Compound & Symmetry & Functional & Result \\
\hline
Mg$_3$Pd$_4$Cu & R-3m, No. 166 & DFT-r2SCAN & Pd 4d PDOS at E$_F$ (states/eV/Pd atom) 0.24; Cu 3d PDOS at E$_F$ (states/eV/Cu atom) 0.091 \\
NiCu & R-3m, No. 166 & DFT-r2SCAN & Ni 3d PDOS at E$_F$ (states/eV/Ni atom) 1.60; Cu 3d PDOS at E$_F$ (states/eV/Cu atom) 0.15 \\